Simulation summary

A mercury substitutional on gallium in Ba₂RuIrGa₆ (Fm3̄m) (sublattice concentration 1/24) was studied in DFT (PBEsol), where its lattice constant a equals 9.645 Å, its mean distance from the doped site to its 2 nearest neighbours equals 2.575 Å and its change in volume per atom equals 1.137 %. Within hybrid DFT (HSE06), a (100)-oriented KPdH surface (Cmcm) (slab thickness = 8.2 Å) is found to have a calculated band gap of 1.43 eV.